Simulation summary

At the DFT (PBEsol) level, CsVS2 in C2/c, #15 shows a cell parameter a of 7.315 Å, a unit-cell edge length b of 12.26 Å, a cell parameter along the c axis of 5.538 Å, a ρ of 3.567 g/cm^3, a nearest-neighbor distance averaged over all atoms of 2.554 Å and an angle β between the conventional lattice vectors a and c of 111.6 °.